## the reaction Co(CH2CHCH2)(CO)3* → Co(CO)3* + CH2CHCH2* on Si-terminated CoSi2(111) precovered with 8.1 H per nm², 1.49 nm² cell
rev-vdW-DF2 results
remark: this method missed its lab check on clean surfaces' barriers; the layer has a lower arrangement that the search missed; a lower path may have been missed
barrier height from the adsorbed reactant to the transition state: 0.52 eV

## Σ3 (111)[1-10] symmetric tilt grain boundary in L12 Al3Sc, boundary-normal tension at 0 K under lateral constraint, 40-site bicrystal cell (narrowest 5.8 Å across), GB-to-GB distance 12 Å
RPBE results
remark: not checked against measurements
relative change in ideal tensile strength versus bulk loaded along the same direction in the primitive cell: -10.0 %

## NH2NH* on (CH3)3CN-precovered Mo(321), 3.0 (CH3)3CN nm⁻², cell cross-section 1.67 nm^2
RPBE//rev-vdW-DF2 results
remark: the same calculation in rev-vdW-DF2 missed its lab check on clean surfaces; the layer rearranges into a lower form than its reference; the search may have missed a lower arrangement of the layer
formation energy w.r.t. NH3(g) + H2(g): 1.29 eV

## Si, nearest-neighbor Pt_Si–Li_i pair, charge -1, spin 1, about Cs symmetry, nucleus: Pt with 4 Si at 2.32 to 2.35 Å and 1 Li at 2.45 Å, part of the defect and with the most spin
HSE06 results
remark: the ground state is unsure; sensitive to the k-mesh
local spin population from Voronoi analysis: 0.501 electrons
s contribution to the site's PAW-sphere spin magnetisation: 0.003 electrons
p-orbital spin population in the atom's PAW sphere: 0.048 electrons
d-orbital spin population in the atom's PAW sphere: 0.194 electrons

## the reaction PF3* → PF2* + F* on Al/Ru-terminated RuAl(110)
rev-vdW-DF2 results
d(P–F) at the transition state for the bond being cleaved: 2.36 Å
ν‡ (magnitude of the imaginary frequency, fixed slab): 122 cm^-1
total net Bader charge of the adsorbed species in the TS geometry: -0.70 e
ΔZPE‡ (forward): -0.05 eV

## shorted PbZr0.5Ti0.5O3-based FeCAP (P4mm phase, (001) orientation) with Au(001) electrodes, 17 cation monolayers, terminated by (Zr,Ti)O2 planes, ordered alloy, strained fcc Au fitted to the film, sharp single-domain model
r2SCAN+rVV10 results
remark: this method missed its lab check; sensitive to the k-mesh; includes any change in the interface's bonding
Φn(P away from electrode) − Φn(P toward electrode): 1.22 eV
screening length λ_eff: 0.073 Å

## a-InGaZnO (In:Ga:Zn = 1:4:1), O atom (bonded to 2 In and 2 Ga; to 1 In and 2 Ga without the defect; 3.30 Å from the defect) at an O vacancy (charge 0; the missing O was bonded to 1 In and 2 Ga; nearest metals Ga at 1.8 Å, In at 1.8 Å, Ga at 2.6 Å, Ga at 3.3 Å and Ga at 3.3 Å)
r2SCAN results
remark: not checked against measurements; a learned potential made the glass; with the core hole its sign may differ
ΔEB(O 1s, initial state) with respect to the pristine-film O average: -0.26 eV
initial-state contribution to the O 1s binding energy shift, referenced to the same atom with no defect present: 0.06 eV

## a-InGaZnO (In:Ga:Zn = 3:2:1), O atom (neighbours Zn at 1.86 Å (which has 4 O), In at 2.07 Å (5 O), In at 2.09 Å (5 O); 1.98 Å from the defect) at an O vacancy (charge +2; the missing O was bonded to 2 In, 1 Ga and 1 Zn; nearest metals In at 2.5 Å, Zn at 2.5 Å, In at 2.6 Å, Ga at 3.1 Å and Ga at 3.1 Å)
r2SCAN ΔSCF results
remark: not checked against measurements; a learned potential made the glass; without the cell's charged background, about 0.2 eV higher per unit of positive charge
ΔEB(O 1s) with respect to the pristine-film O average: -0.27 eV

## a free-standing (001) film of 6 cation layers cut from polar orthorhombic (Pca21) ZrO2, polar axis c, 1×2 cell, with 2 × (OH⁻ added on the positive face and H⁺ added on the negative face), doped with 2 La for Zr and 1 O vacancy per 53 Å² cell, dopants in the outermost cation layer at the polarization's positive face
r2SCAN+rVV10 results
remark: not checked against measurements; sensitive to the arrangement of H
ΔE_vac(doped) − ΔE_vac(undoped) with ΔE_vac taken as positive minus negative polar face: -0.32 eV

## ordinary C–C bond carrying an added S atom near the interface of SiO2 on the polar surfaces of 4H-SiC (model 4), at a depth of 1.1 Å in 4H-SiC, measured from interface 1 between its Si face (0001) and SiO2
TASK results
remark: one site in one model; one charge is only metastable; the same calculation in HSE06 missed its lab check
E(-1/-2) − EV in terms of the 4H-SiC valence band edge: 3.10 eV

## the gas-phase protolysis Pt(CH3)(OH)(CO)2 + H2O → Pt(OH)2(CO)2 + CH4
r2SCAN-D4//ωB97X-D3(BJ) results
remark: the same calculation in ωB97M-V missed its lab check on transition metals' reaction enthalpies
H(products) − H(reactants) at 298 K: -12.4 kJ mol⁻¹

## amorphous indium gallium oxide with an atomic In:Ga ratio of 2:1, In atom (bonded to 6 O; 3.22 Å from the defect) at an O vacancy (charge +2; the missing O was bonded to 2 In and 1 Ga; nearest metals Ga at 1.9 Å, In at 2.5 Å, In at 2.8 Å, In at 3.2 Å and In at 3.6 Å)
LAK on r2SCAN geometries results
remark: such values missed their lab check, which had only other elements; a learned potential made the glass; includes a lasting rearrangement of the glass
¹¹⁵In C_Q: 167 MHz

## a-InGaZnO (In:Ga:Zn = 4:1:1), O atom (bonded to 3 In; 2.58 Å from the defect) at interstitial H (charge -1; as H on metal; nearest metals In at 1.9 Å, In at 2.0 Å, In at 2.7 Å, In at 2.9 Å and In at 3.5 Å)
LAK on r2SCAN geometries results
remark: such values missed their lab check; a learned potential made the glass; usually not the lowest form at this charge
¹⁷O NMR quadrupolar coupling parameter C_Q: 5.05 MHz

## gas-phase activation of H2O by Ir(Me-amd)(CO) to give the oxidative addition product IrH(Me-amd)(OH)(CO), Me-amd: N,N'-dimethylacetamidinate
PBE0-D3(BJ)//ωB97X-D3(BJ) results
remark: the same calculation in ωB97M-V missed its lab check on activation energies
enthalpic barrier at 298 K from infinitely separated reactants along the singlet reaction path: -43.5 kJ mol⁻¹

## gas-phase reaction Hf(MeCp)2(CH3)2 + SiH(NH2)3 → HfH(MeCp)2(CH3) + Si(CH3)(NH2)3, second reactant: a molecular model of a hydride on nitride; surface modeled: silicon nitride
ωB97X-D3(BJ) results
second reactant's reacting Si–H bond length: 1.49 Å
Si-H Mayer BO (reacting bond, reactant 2): 0.95
charge on the silicon centre in the second reactant by Hirshfeld partitioning: 0.42 e

## Bi_5 cluster on the hydroxylated (-111) surface of monoclinic HfO2 with 2.3 nm⁻² terminal OH and 2.3 nm⁻² bridging OH, no reaction with the surface
rev-vdW-DF2 results
remark: the same calculation in r2SCAN+rVV10 missed its lab check; the flat form isn't level
ΔE(upright or heaped − flat-lying): -1.35 eV

## WSi2 (I4/mmm), vacancy-mediated germanium diffusion, replacing silicon, with a silicon-site vacancy as its partner
optB86b-vdW on r2SCAN geometries results
remark: not checked against measurements; may not be converged with the cell's size
vacancy–solute binding energy, positive for attraction: 0.19 eV

## the transition state of the gas-phase protolysis Ti(N(CH3)2)2Cl2 + HCl → Ti(N(CH3)2)Cl3 + HN(CH3)2, singlet path
ωB97X-D3(BJ) results
length of the forming H–N bond: 1.34 Å
MBO(H···N) for the bond being formed: 0.32

## rearranged form of amorphous SiO2 with F, one impact of a neutral 25 eV Kr atom, incident along the normal, aimed at a point 0.1 Å from the highest Si atom, on a line that passes 0.89 Å from F 0.8 Å above the top and 0.10 Å from Si 0.4 Å below the top, slab at 0 K, at the moment of the greatest force on the projectile
r2SCAN+rVV10 on r2SCAN geometries results
remark: not checked against measurements; one trajectory, not a mean; a learned potential made the glass
potential energy relative to the slab at rest and the projectile at infinity: 10.92 eV

## zircon (ZrSiO4), Au_Zr
r2SCAN with HSE06 band edges results
remark: such peaks were too low in GaN
PL peak position for radiative electron capture by the -1 charge state: 2.58 eV

## GaN(0001), with OH on three in four of the top Ga atoms and H2O on the rest, after adsorbing 1.0 HF per nm², 1.05 nm² cell
r2SCAN+rVV10 results
remark: a rebuilt layer, which a real surface needn't reach; the polar slab has an unscreened field; the starting surface has a lower form
Bader charge state (average net charge) of newly added H attached to 1 N: 0.38 e
mean H-N bond distance for added H coordinated to 1 N: 1.021 Å

## reaction Rh(Cp)* → Rh* + (Cp)* on Rh(100)
r2SCAN+rVV10//rev-vdW-DF2 results
remark: this method puts whole depositions too far uphill
ΔE_rxn (species adsorbed separately): -0.52 eV

## gaseous ReOF3, name: trifluorooxorhenium
G0W0@ωB97X-D3(BJ)//ωB97X-D3(BJ) results
remark: not checked against measurements
ionisation energy of occupied level 1, counted from the highest, degenerate levels grouped: 10.4 eV
ionisation energy of occupied level 2, counted from the highest, degenerate levels grouped: 10.6 eV
ionisation energy of occupied level 3, counted from the highest, degenerate levels grouped: 14.5 eV
ionisation energy of occupied level 4, counted from the highest, degenerate levels grouped: 14.5 eV
ionisation energy of occupied level 5, counted from the highest, degenerate levels grouped: 14.9 eV
ionisation energy of occupied level 6, counted from the highest, degenerate levels grouped: 15.2 eV

## a single Hf adatom on TiN(111), with a full layer of O in the places of the next N
rev-vdW-DF2 results
remark: the same calculation in r2SCAN+rVV10 missed its lab check on barriers; an idealized termination
activation energy for adatom hopping along the easiest direction: 1.163 eV

## beta-Si3N4, nearest-neighbor C_Si–Mg_Si pair, charge -1, spin 1/2, about C1 symmetry, nucleus: Si with 4 N at 1.68 to 1.75 Å, 3.25 Å from the atom with the most spin
r2SCAN on HSE06 geometries results
remark: the isotropic part lacks core polarization
isotropic ²⁹Si hyperfine parameter A_iso: 13.2 MHz
²⁹Si anisotropic HFCC A_aniso (A∥ = A_iso + 2A_aniso): -0.69 MHz

## the transition state of the gas-phase ligand exchange NbH2F3 + SiH4 → NbH3F2 + SiH3F, singlet path
ωB97X-D3(BJ) results
breaking Nb–F bond length: 2.17 Å
Mayer bond order of the breaking Nb–F bond: 0.30
breaking Si–H bond length: 1.93 Å
Mayer bond order of the breaking Si–H bond: 0.23
length of the forming Nb–H bond: 1.77 Å
MBO(Nb···H) for the bond being formed: 0.71

## initially clean GaAs(110) after adsorption of 5.9 F atoms per nm², removal of one surface atom as GaF3(g), 1.35 nm^2 surface supercell
RPBE//r2SCAN+rVV10 results
remark: not checked against measurements; a rebuilt layer, which a real surface needn't reach; an upper bound
removal energy of the most easily removed site found, with surface species providing any ligands: 3.33 eV

## bare Au(111), ordered monolayer of the phosphonic acid C10H6F17O3P (R-PO(OH)2 → RPO3* + H2, R = 1H,1H,2H,2H-perfluorodecyl), 3.43 molecules per nm², 1 per cell
r2SCAN+rVV10 on rev-vdW-DF2 geometries results
remark: this kind of calculation missed its lab check; such changes were mostly too negative; without the herringbone reconstruction
work function shift ΔΦ on coating: 2.13 eV

## bare Ir(111) surface, band of the antisymmetric N-C stretch of CH3 bonded to N (mixed with the rock of CH3 bonded to N; the higher in wavenumber of 2 such; one mode per cell) at the reacting site before the step NMe2* + H* → HNMe2 (earlier: HNMe2 dissociates at a bond to H), supercell cross-section 1.0 nm²
rev-vdW-DF2 results
remark: not checked against measurements
IR intensity per cell from the dynamic dipole normal to the surface: 0.0 km/mol

## gaseous GeCl2(NMe2)2, name: dichlorobis(dimethylamino)germane
binary-encounter-Bethe (BEB) theory on G0W0 levels//ωB97X-D3(BJ) results
remark: not checked against measurements
total electron-impact ionization cross section at 10 eV: 0.232 Å²
total electron-impact ionization cross section at 12 eV: 0.925 Å²
total electron-impact ionization cross section at 15 eV: 3.64 Å²
total electron-impact ionization cross section at 20 eV: 9.72 Å²
total electron-impact ionization cross section at 30 eV: 18.4 Å²
total electron-impact ionization cross section at 50 eV: 25.4 Å²

## bare Pt(111), ordered monolayer of the phosphonic acid C10H6F17O3P (R-PO(OH)2 → RPO3* + H2, R = 1H,1H,2H,2H-perfluorodecyl), 2.5 molecules per nm², 1 per cell
rev-vdW-DF2 results
remark: this kind of calculation missed its lab check
monolayer thickness d between the uppermost atoms of the uncoated substrate and of the molecules, neglecting H: 12.4 Å

## interstitial molecular H2 in amorphous In-Ga-Zn-O with In:Ga:Zn of 2:2:1, void-adjacent site average
HISS results
remark: a learned potential made the glass; not checked against measurements
lowest activation barrier ΔE‡ for single-step H2 migration (charge 0): 0.63 eV